With DFT (PBEsol), we obtain for InGa2P2Sb (Cm) a K_0 of 66 GPa. With HSE06 hybrid DFT, we obtain for orthorhombic YRhC2 (Amm2) (+1% uniaxial strain along [010]) (remark: without LO-TO splitting) a highest optical phonon frequency at Γ of 1478 cm⁻¹. Calculations on orthorhombic Ga2Al2N3Sb (Cmm2) with DFT (PBEsol) yield a V/N of 14.5 Å3/atom. Calculations on tetragonal Cu2TlGaSe4 (I-4) with DFT (PBEsol) yield a V/N of 23.3 Å3/atom.